Simulation summary

Q: What does r2SCAN + T-matrix and Boltzmann transport give for Y on Si's site in 3C-SiC [F-43m] (charge -1, no free-carrier scattering) (remark: this method missed its lab check on dopants that give free carriers; the defect's scattering is probably a little low; may not be converged in the phonon mesh)?
A: The defect density threshold for 10% suppression of κ_ph at T = 300 K is 1.7e+18 per cm³ and the defect density threshold for 50% suppression of κ_ph at T = 300 K is 5.2e+19 per cm³.